compound; symmetry; system; functional; result
C3S3Ti4W2; C2/c; -; r2SCAN; "S 3p electron count per atom (filled states) 4.6; normalized first moment of the occupied S 3p projected density of states about E_F -5.62 eV"
InPd2SbTi2; I-42d; -; r2SCAN; "energy above the convex hull 7 meV per atom; cohesive energy of the solid 4.35 eV/atom; mass density 7.69 g/cm^3; heat of formation with spin-orbit effects included -0.602 eV/atom"
Al2CoIr2MnZr2; P-4m2; -; r2SCAN; "Drude plasma frequency 2.43 eV; rms Fermi velocity ⟨v_F²⟩^(1/2) 3.72 ×10⁵ m/s; bulk resistivity × electron mean free path 35.1 ×10⁻¹⁶ Ω m²; minimum plasma energy ħω_p 2.39 eV; max. plasma freq. 2.44 eV; product of bulk resistivity and mean free path (ρ_0λ) along the optimal axis 35.1 ×10⁻¹⁶ Ω m²"
Br6CuMnRb; C2; -; r2SCAN+U+rVV10; electron effective mass m* 2.70 mₑ
CrFeO6Te; P42nm; -; r2SCAN+U; "effective density of states in the valence band at 300 K 1.5e+20 cm⁻³; splitting between the top valence band and the next same-spin band 0.00 eV; splitting between the highest spin-up and highest spin-down valence states 0.73 eV"
Li4O10V5; P1; -; r2SCAN+U; formation enthalpy -2.5 eV/atom
S7Y2Zr2; Imm2; -; r2SCAN; "band gap pressure coefficient -34.4 meV/GPa; theoretical slope of E_g versus the natural logarithm of volume 3.36 eV; theoretical rate of change of the minimum vertical gap with the natural logarithm of volume 2.73 eV; incompressibility K 97.4 GPa"
Pt3Ru3Ta2; Pmmm; -; r2SCAN; density of states at the Fermi level 0.41 per eV per atom
ClNSr2; R-3m; -; r2SCAN; "valence-band hole effective mass within the ab plane 9.4 mₑ; hole effective mass along [001] 33 mₑ"
Br8KNaTl2; I-4; -; HSE06; "theoretical lowest direct bandgap 2.52 eV; theoretical band gap with SOC 2.41 eV; theoretical SOC-corrected minimum direct gap 2.41 eV"
F6K2Se; P-3m1; -; r2SCAN shifted to the HSE06 gap; "long-wavelength refractive index 1.63; clamped-ion dielectric permittivity ε(∞) 2.67; n at 589 nm 1.66; long-wavelength refractive-index anisotropy 0.027; birefringence Δn at 589 nm 0.026; V-number 33"
Ca2CuGa4Zn3; P-4m2; -; r2SCAN; theoretical band-gap energy 0.0 eV
CrS6Ti3; R-3; -; r2SCAN; bulk resistivity times mean free path along the axis where the product is largest 98.3 ×10⁻¹⁶ Ω m²
Cd3Lu; Cmcm; -; r2SCAN; "imaginary part of the interband dielectric function at 0.5 eV 64; imaginary part of the interband dielectric function at 0.75 eV 46; imaginary part of the interband dielectric function at 1 eV 35; imaginary part of the interband dielectric function at 1.25 eV 29; imaginary part of the interband dielectric function at 1.5 eV 24; imaginary part of the interband dielectric function at 2 eV 16"
Cr4Ni15Zn; P4/mmm; -; r2SCAN; volume per atom 11 Å³/atom
CsIrTeO6; Imma; -; r2SCAN; "hole effective mass along [001] 2.3 mₑ; effective mass of holes in the a direction 2.4 mₑ; m_h* along b 4.4 mₑ"
In4IrPdSc2; Amm2; -; r2SCAN; "optical absorption per unit volume of a small spherical particle in water between 400 and 700 nm 15 μm²/μm³; optical absorption per unit volume of a small spherical particle in water between 700 and 1350 nm 5.5 μm²/μm³"
PtTe5; P2/m; -; r2SCAN+rVV10; "minimum Pt–Te interatomic distance 2.71 angstrom; smallest tellurium–tellurium separation d_min 2.85 angstrom"
AlCMn2; P63/mmc; -; r2SCAN; "magnitude of C_Q(Al) 9.19 MHz; maximum aluminum nuclear quadrupole resonance (NQR) frequency 2.76 MHz; carbon electric field gradient (V_zz) 0.46 ×10²¹ V/m²; C quadrupolar asymmetry parameter η_Q 0.00"
FeZnGe; Pmmm; -; r2SCAN; "slope of ln(magnetic moment) vs. ln(volume) 1.27; incompressibility K 92.9 GPa"
CuFe6Ni5; Cmmm; -; r2SCAN; "shear modulus 81.8 GPa; Young's modulus of elasticity 215 GPa; Poisson ratio (ν) 0.31; mass density 8.50 g/cm^3; incompressibility K 190 GPa; universal anisotropy 2.0"
Rb5SbS4Br2; Amm2; -; r2SCAN+rVV10 shifted to the HSE06 gap; "n (E ∥ a, λ = 589 nm) 1.84; b-axis refractive index at 589 nm 1.82; RI at 589 nm (along c) 1.83"
CoFeNiO4; Imma; -; r2SCAN+U; electron effective mass m* 6.10 mₑ
Au6CaGa; P4/mmm; -; r2SCAN; "magnitude of C_Q(Ga) 12.5 MHz; maximum gallium nuclear quadrupole resonance (NQR) frequency 6.24 MHz"
Ge2IrLaRh; P4/nmm; -; r2SCAN; "imaginary part of the interband dielectric function at 0.5 eV 38; imaginary part of the interband dielectric function at 0.75 eV 39; imaginary part of the interband dielectric function at 1 eV 48; imaginary part of the interband dielectric function at 1.25 eV 37; imaginary part of the interband dielectric function at 1.5 eV 23; imaginary part of the interband dielectric function at 2 eV 14"
Ca8Pd2Sn; C2/m; -; r2SCAN; "optical absorption per unit volume of a small spherical particle in water between 400 and 700 nm 35 μm²/μm³; optical absorption per unit volume of a small spherical particle in water between 700 and 1350 nm 6.7 μm²/μm³"
Ag3Cl6I2Ir; C2/m; 193Ir Mössbauer spectroscopy; r2SCAN+rVV10; isomer shift at Ir nuclei with respect to a metallic Ir absorber -1.38 mm/s
Cl6Cu2LiPd; P1; -; HSE06; theoretical lowest direct bandgap 0.75 eV
CaOsBr6; C2/m; -; r2SCAN+rVV10; "electron density-of-states effective mass 7.5 mₑ; electron effective density of states (Nc) at 300 K 5.1e+20 cm⁻³; energy separation to the next conduction band of the same spin 0.00 eV; hole mass 2.8 mₑ; hole DOS effective mass 3.3 mₑ; effective density of states in the valence band at 300 K 1.5e+20 cm⁻³"
InMnS3Y; Cmcm; -; r2SCAN; "electron density-of-states effective mass 5.4 mₑ; electron effective density of states (Nc) at 300 K 3.1e+20 cm⁻³; energy separation to the next conduction band of the same spin 0.00 eV; hole mass 1.2 mₑ; hole DOS effective mass 1.8 mₑ; effective density of states in the valence band at 300 K 5.8e+19 cm⁻³"
In2MnRh3; Cmmm; -; r2SCAN; m(Mn) 4.04 μB
CuPRu; Pmn21; -; r2SCAN; "Drude plasma frequency 3.94 eV; rms Fermi velocity ⟨v_F²⟩^(1/2) 6.43 ×10⁵ m/s; bulk resistivity × electron mean free path 21.1 ×10⁻¹⁶ Ω m²; minimum plasma energy ħω_p 3.62 eV; max. plasma freq. 4.41 eV; product of bulk resistivity and mean free path (ρ_0λ) along the optimal axis 17.2 ×10⁻¹⁶ Ω m²"